Q: What does LAK on r2SCAN geometries give for an O atom (bonded to 4 Zn at 1.90 to 2.03 Å) in InGaZnO4 (amorphous, low density, 4.75 g/cm³) (no defects, quench #6) (remark: such values missed their lab check; a learned potential made the glass)?
A: The ¹⁷O NMR quadrupolar coupling parameter C_Q is 1.72 MHz.